Computed values

Zn substituting for In (site 3 of 5) in In5AlN5As (P1) (1 in 10) was studied in HSE (remark: doubtful: it includes the strain energy of another functional's geometry), where its substitution energy equals 0.39 eV. Aluminum incorporated on the tin sublattice (AlSn) in half-Heusler TaCoSn (1 out of 8) was studied in SevenNet-0 (machine-learned potential), where its substitution energy equals -0.33 eV.